DFT results

Within LDA, Fe6MnPdB4 [No. 38] (remark: doubtful: it includes the strain energy of another functional's geometry) is found to have an excess enthalpy over a mechanical mixture of Fmm2 Fe3MnB2 and Fmm2 Fe3PdB2 of -2.097 meV per atom.